H hopping along Si⁰-Si²⁺-O at a Si(001)/SiO2 interface, model A (entry 20: Si-Si 2.36 Å, Si-O-Si 139°) with charge +1 | HSE | defect formation energy E<sub>form</sub> (atom referenced to its energy in c-Si, reference host in the same charge state): -1.38 eV | final-state energy relative to the initial state of the hop: -0.170 eV | hopping barrier: 1.66 eV
Ga hopping along O-Si⁴⁺-O at a Si(110)/SiO2 interface, model E (around 25: Si-O-Si 157° and 138°) with charge +1 | HSE | defect formation energy E<sub>form</sub> (atom referenced to its energy in c-Si, reference host in the same charge state): 2.18 eV